## bulk body-centred tetragonal (P42/mnm) GaN
one-shot HSE06 on r²SCAN+rVV10 orbitals and geometries results
remark: not checked against measurements
relative energy (bulk P63mc wurtzite taken as zero): 104.0 meV per cation